Computed values

Calculations on Nb incorporated on the Al sublattice in sapphire (Al<sub>2</sub>O<sub>3</sub>) (charge +1, spin 1/2, about C1 symmetry, nucleus: Al with 6 O at 1.84 to 1.99 Å, 3.54 Å from the atom with the most spin) with PBEsol on HSE06 geometries yield a ²⁷Al quadrupolar coupling constant of -3.27 MHz and a net unpaired spin inside the atomic Voronoi polyhedron of 0.007 electrons.
Calculations on a defect pair of C incorporated on the N sublattice and Zr incorporated on the Al sublattice in wurtzite AlN (charge -1, spin 1/2, about Cs symmetry, nucleus: Al with 4 N at 1.87 to 1.93 Å, 2.91 Å from the atom with the most spin, mean of 2 alike) with DD-PBE0 on HSE06 geometries yield a ²⁷Al quadrupolar coupling constant of -2.71 MHz and a net unpaired spin inside the atomic Voronoi polyhedron of 0.051 electrons.